Simulation summary

compound & space group & system & lab value & functional & remark & result \\
\hline
Mg3P2 & P-3m1, #164 & - & Mg3P2 (Ia-3): band gap = 1.6 eV (approximate value) & HSE06 & - & calculated lowest direct bandgap 2.611 eV \\
CIn3N3Zr & Pm-3m, #221 & - & - & WC & - & calculated E_gap 0.00 eV \\
Ba2N & R-3m, #166 & - & - & MACE-MPA-0 (machine-learned potential) & - & ΔHf -0.43 eV/atom \\
(10-10) PdTe2 surface & P-3m1, #164 & 7.0 Å slab & - & LDA & doubtful: it includes the strain energy of another functional's geometry & specific surface energy 0.67 J m-2 \\